Computed values

- ordered WS₁.₅Te₀.₂₅Se₀.₂₅ (space group No. 8): optPBE-vdW volume 20 Å³/atom
- RbK₂TaSe₄ (space group No. 121): r2SCAN+D3(BJ)-ATM volume 37 Å³/atom
- ZrGaAl₂ (space group No. 139), at 10 GPa: DFT (r2SCAN) volume 16 Å³/atom
- RhGeO4 (space group Cmmm): hybrid DFT (HSE06) volume 10 Å³/atom
- YIn₄N₅ (space group No. 119): PET-OMat-S (machine-learned potential) volume 17 Å³/atom
- LaPdAuAg (space group No. 160): r2SCAN+SOC volume 22 Å³/atom
- SrSnS₂ (space group No. 166): vdW-DF2 volume 29 Å³/atom
- Li₂HgBr₄ (space group No. 111): DFT-PBEsol volume 28 Å³/atom
- MgSn2HgS4 (space group P2/m): DFT-PBEsol volume 21 Å³/atom
- Ca2TeH2 (space group I4/mmm): PET-MAD-S 1.6 (machine-learned potential) volume 19 Å³/atom
- silicon sesquioxide (space group No. 14): DFT-PBEsol volume 11 Å³/atom
- AgHg₂InS₄ (space group No. 121), ε_[001] = +3%, uniaxial: DFT (r2SCAN) volume 25 Å³/atom